Computed values

| Compound | Method | Remark | E_ads (negative if bound) [eV] | Formation energy w.r.t. Ru(s) + CH₄(g) + H₂O(g) + H₂(g) [eV] |
|---|---|---|---|---|
| Ru(CO)5 adsorbed on Ru(0001) | optB88-vdW//rev-vdW-DF2 | the same calculation in rev-vdW-DF2 missed its lab check; a ligand is bound by another atom than usual; some starts fell apart, so it may be short-lived | -4.32 | 5.51 |